* Ge(100)-(2×1) with one OH and one H coadsorbed on each dimer in a non-alternating arrangement along the row, surface Ge atom (bonded to 4 Ge; 2.9 Å below the surface's top heavy atom; one of 8 alike): r²SCAN on r²SCAN+rVV10 geometries ground-state q_Bader(Ge) -0.05 e, Bader charge on Ge in the core-hole state, including the charge of the hole -0.39 e, spread of initial-state Ge 3d5/2 binding-energy shifts over like sites (maximum minus minimum) 0.06 eV